DFT results

| Formula | Case | Functional | Remark | Result |
|---|---|---|---|---|
| ZrCp(NMe2)3 adsorbed on a free monolayer of MoS2 | coverage 0.72 per nm², intact | RPBE-D3//r²SCAN+rVV10 | not checked against measurements | E_ads (negative for stable adsorption) -0.85 eV |
| NiCp2 adsorbed on bare Si(100), with buckled dimers (p(2×2)) | coverage 0.85 per nm², intact | r²SCAN+rVV10 | this method missed its lab check; partly dissociated, with a bond stretched by over 18% | E_ads (negative for stable adsorption) -2.76 eV |
| atomic F on Rh(111) | - | RPBE//rev-vdW-DF2 | the same calculation in rev-vdW-DF2 missed its lab check | adsorption energy (negative values indicate binding) -3.23 eV; formation energy referenced to gas-phase HF and H₂ 0.46 eV |
| adsorbed CH₃ on Mo(321) | - | optB88-vdW//rev-vdW-DF2 | the same calculation in rev-vdW-DF2 missed its lab check | adsorption energy (negative values indicate binding) -2.76 eV; formation energy referenced to gas-phase CH₄ and H₂ -0.35 eV |
| SiClI3 adsorbed on Si-terminated NbSi2(10-12) | - | RPBE//rev-vdW-DF2 | the same calculation in rev-vdW-DF2 missed its lab check | adsorption energy (negative values indicate binding) 0.33 eV; energy of formation from HCl(g), SiH₄(g), HI(g) and H₂(g) -2.07 eV |
| SiH4 adsorbed on amorphous SiO2 with 2.1 OSiMe3 and 2.1 OH per nm² | coverage 0.69 per nm², intact | CCSD(T)-corrected RPA+rSE//r²SCAN+rVV10 | not checked against measurements; distant slab atoms move, so it may depend on the cell's size; one small patch, and a learned potential made the glass; the surface is metastable, as it has a lower form | E_ads (negative for stable adsorption) -0.31 eV |
| CH₂(ads) on surface-fluorinated α-phase Al₂O₃(0001) with 15.3 bridging F per 100 Å² | coverage 0.73 per nm², intact | rev-vdW-DF2//r²SCAN+rVV10 | not checked against measurements; at best metastable, as a reacted form is lower in r2SCAN+rVV10; a bond of the surface opens | E_ads (negative for stable adsorption) -0.43 eV |
| EtOH adsorbed on bare monoclinic HfO2(-111) | coverage 0.76 per nm², intact | RPBE-D3//r²SCAN+rVV10 | - | E_ads (negative for stable adsorption) -1.26 eV |
| NH₃ on the clean wurtzite ZnO(101̄0) surface | coverage 0.75 per nm², intact | RPA+rSE@PBEsol//r²SCAN+rVV10 | - | E_ads (negative for stable adsorption) -1.37 eV |
| MoOCl4 adsorbed on amorphous Si2N2O with 1.7 NH2, 3.4 OH and 3.4 NH per nm² | coverage 0.85 per nm², intact | HSE06-D3//r²SCAN+rVV10 | not checked against measurements; the gap nearly closes, so it's sensitive to the cell and method; one small patch, and a learned potential made the glass; the surface is metastable, as it has a lower form | E_ads (negative for stable adsorption) -1.26 eV |
| SiF₃CH₃ adsorbed at the (011) face of PtSi with Si termination (axis convention b < a < c) | - | optB88-vdW//rev-vdW-DF2 | the same calculation in rev-vdW-DF2 missed its lab check | adsorption energy (negative values indicate binding) -0.39 eV; energy of formation from CH₄(g), SiH₄(g), HF(g) and H₂(g) -4.41 eV |
| Ti(NMe2)4 adsorbed on bare NiSi(010), in the setting Pnma, whose b is the shortest axis | coverage 0.44 per nm², intact | vdW-DF2 | not checked against measurements; the thin slab distorts; the surface is metastable, as it has a lower form | E_ads (negative for stable adsorption) -0.68 eV |